Computed values

Calculations on BaPbZr2O6 [Pmm2] (-0.5% uniaxial strain along [010]) with SevenNet-0 (machine-learned potential) yield a strain energy of 0.227 meV per atom and an axial stress under uniaxial loading (tensile positive) of -0.977 GPa. With r²SCAN, we obtain for TaSbO5 [P2/m] (+0.8% biaxial strain in the (001) plane) (remark: doubtful: it includes the strain energy of another functional's geometry) a strain energy of 6.293 meV per atom. With revPBE, we obtain for Si2GeSn [P-4m2] (+1% biaxial strain in the (001) plane) a strain energy of 1.721 meV per atom and an average in-plane stress (tensile positive) of 1.060 GPa. With PBE+D3(BJ), we obtain for lithium formate monohydrate (LiCH3O3) (-1.5% biaxial strain in the (001) plane, other dimensions held) a strain energy of 0.675 meV per atom and an average in-plane stress (tensile positive) of -0.762 GPa.